1. ZnSc2ZrN4 (zinc scandium zirconium nitride) (I-4): WC conduction-band effective mass 5.44 mₑ
2. CsNaMg2AsP (Imm2): PBEsol+D3(BJ) conduction-band effective mass 0.17 mₑ
3. Na2LiAs (sodium lithium arsenide) (P63/mmc): DFT-PBEsol conduction-band effective mass 0.09 mₑ
4. AlAsS3Se (P1): DFT-PBEsol conduction-band effective mass 0.58 mₑ